Simulation summary

Formula & Space group & Theory & Small-sphere absorption in water over the 400–700 nm range [μm²/μm³] & Small-sphere absorption in water over the 700–1350 nm range [μm²/μm³] \\
\hline
Hf₃CoPd₂Al₃ & P6̄2m & r2SCAN & 12 & 3.8 \\